First-principles data

- half-Heusler YNiBi [F-43m]: PET-OMat-S (machine-learned potential) vL (polycrystal) 4.160 km/s, aggregate shear-wave velocity VS 2.437 km/s, Debye temperature from elastic constants 283.9 K
- monoclinic ZrTiMoSi₆ [P2]: PBE E_form -0.49 eV atom⁻¹
- NbO₂, sheet, uniaxially strained by -0.8% along a shortest lattice vector: PW91 (remark: doubtful: the cells may differ in a second way, such as a distortion that only some of them made, so their differences needn't come from the stated change) density of electronic states g(E) within roughly 0.2 eV on either side of the Fermi level 0.529 states/eV per atom
- hexagonal GaS, initial structure: P63/mmc: GW (G0W0 from PBE) calculated minimum direct band gap 2.930 eV; vs measured: smallest direct gap 2.8 eV (298 K, approximate one-photon absorption edge)